Simulation summary

crystal & space group & case & expt. & theory & result \\
\hline
Mn2Sn & I4/mmm, tetragonal & - & - & PBEsol & mass density 8.880 g/cm3; average nearest-neighbor distance 2.586 angstrom; a-axis lattice constant 3.174 angstrom; unit-cell parameter c 8.488 angstrom; mean Mn-site bond distance (CN = 14) 2.820 angstrom \\
Na2PdH6 & Fm-3m, cubic & uniaxially strained by +2% along [001] & - & r2SCAN & mass density 2.712 g/cm3; average nearest-neighbor distance 1.833 angstrom; shortest H–X distance (X in the first shell) 1.623 angstrom; longest H–neighbour distance in the first coordination sphere 1.623 angstrom; mean lateral strain ε_lat -0.458 % \\
Ba2SrCaTa2O9 & P-3m1, trigonal & - & - & r2SCAN & mass density 6.954 g/cm3; average nearest-neighbor distance 2.170 angstrom; a-axis lattice constant 5.854 angstrom; unit-cell parameter c 7.307 angstrom; mean Ba–neighbor distance (12 nearest neighbors) 2.975 angstrom; mean Sr–neighbor distance (12 nearest neighbors) 2.899 angstrom \\
Y2Pt3CuAl2 & P3m1, trigonal & - & - & r2SCAN & mass density 9.913 g/cm3; average nearest-neighbor distance 2.664 angstrom; a-axis lattice constant 4.316 angstrom; unit-cell parameter c 9.144 angstrom; mean Cu-site bond distance (CN = 11) 2.837 angstrom \\
Au4SnSiBi4 & Pm & - & - & PBEsol & mass density 11.70 g/cm3; average nearest-neighbor distance 2.701 angstrom; a-axis lattice constant 5.637 angstrom; unit-cell parameter b 4.070 angstrom; unit-cell parameter c 10.95 angstrom; conventional-cell β 90.57 degrees \\
BaSr3Pd4Ag2 & C2, monoclinic & - & - & r2SCAN & mass density 6.910 g/cm3; average nearest-neighbor distance 2.922 angstrom; a-axis lattice constant 7.493 angstrom; unit-cell parameter b 9.133 angstrom; unit-cell parameter c 7.499 angstrom; conventional-cell β 102.7 degrees \\
ScMgPt2Al & I-4m2, tetragonal & - & - & r2SCAN & mass density 9.045 g/cm3; average nearest-neighbor distance 2.662 angstrom; a-axis lattice constant 3.838 angstrom; unit-cell parameter c 12.12 angstrom; mean Sc-site bond distance (CN = 16) 3.302 angstrom \\
VNiSi & Imma, orthorhombic & - & - & r2SCAN & mass density 6.571 g/cm3; average nearest-neighbor distance 2.410 angstrom; a-axis lattice constant 4.589 angstrom; unit-cell parameter b 4.749 angstrom; unit-cell parameter c 6.388 angstrom; mean V-site bond distance (CN = 16) 2.739 angstrom \\
ordered Cd0.5Zn0.5Se & Pmc2_1, orthorhombic & - & - & HSE06 & mass density 5.371 g/cm3; average nearest-neighbor distance 2.517 angstrom; a-axis lattice constant 4.165 angstrom; unit-cell parameter b 7.275 angstrom; unit-cell parameter c 6.852 angstrom; mean Cd-site bond distance (CN = 4) 2.650 angstrom \\
HfScTa4 & F-43m, cubic & - & - & r2SCAN & mass density 12.98 g/cm3; average nearest-neighbor distance 2.931 angstrom; a-axis lattice constant 7.855 angstrom; mean Sc-site bond distance (CN = 16) 3.293 angstrom \\
ordered Mg0.75Hg0.25O & P4/mmm, tetragonal & - & - & r2SCAN & mass density 6.325 g/cm3; average nearest-neighbor distance 2.087 angstrom; a-axis lattice constant 3.131 angstrom; unit-cell parameter c 9.037 angstrom; mean Hg-site bond distance (CN = 6) 2.307 angstrom \\
NaGaO2 & R3m & - & NaGaO2 (β-NaFeO2 type, Pna21): density = 3.91 g/cm³ & HSE06 & mass density 4.959 g/cm3; average nearest-neighbor distance 2.101 angstrom; a-axis lattice constant 2.967 angstrom; unit-cell parameter c 16.43 angstrom; mean Ga-site bond distance (CN = 6) 2.016 angstrom \\
SrV2PdO8 & P-3, trigonal & - & - & r2SCAN & mass density 4.386 g/cm3; average nearest-neighbor distance 1.809 angstrom; a-axis lattice constant 5.131 angstrom; unit-cell parameter c 7.039 angstrom; mean Sr-site bond distance (CN = 12) 2.860 angstrom \\
Ti2ZnGe & P4/mmm & - & - & r2SCAN & mass density 6.388 g/cm3; average nearest-neighbor distance 2.774 angstrom; a-axis lattice constant 3.948 angstrom; unit-cell parameter c 3.897 angstrom; mean Ge-site bond distance (CN = 12) 2.780 angstrom \\
BaSr2S3 & P-3m1, trigonal & - & - & r2SCAN & mass density 3.848 g/cm3; average nearest-neighbor distance 3.068 angstrom; a-axis lattice constant 4.360 angstrom; unit-cell parameter c 10.71 angstrom; mean S-site bond distance (CN = 6) 3.087 angstrom \\
TaMoAu2 & Cmmm, orthorhombic & - & - & r2SCAN & mass density 16.67 g/cm3; average nearest-neighbor distance 2.782 angstrom; a-axis lattice constant 5.564 angstrom; unit-cell parameter b 8.594 angstrom; unit-cell parameter c 2.795 angstrom; mean Au-site bond distance (CN = 12) 2.874 angstrom \\